transition-state theory on optB88-vdW//r2SCAN+rVV10 (no better than guessing on published processes) gives the initial uptake of bis(ethylcyclopentadienyl)ruthenium after the inhibitor acetic acid (100 Pa; a layer with a one-molecule gap in each cell wherever it stays, which leaves SiOCH with none) on Cu2O(100) representing native copper oxide (bridging OH density 5.6 nm⁻²) versus methyl-functionalized a-SiO2 representing SiOCH (Si-CH3 density 2.8 nm⁻², OH density 1.4 nm⁻²) (at 10 Pa precursor) (remark: r2SCAN+rVV10 missed its lab check on sticking probabilities; first steps on ideal surfaces, not a film's selectivity; one patch of a glass that a learned potential made; the slab may have a lower form; this approach missed its lab check on selectivity; uptake on SiOCH may be too high; uptake on oxidised Cu may be too low) a decimal log of the ratio of uptake rates on oxidized Cu and on SiOCH at 250 °C of -0.9 and a decimal log of the ratio of uptake rates on oxidized Cu and on SiOCH at 350 °C of -1.4.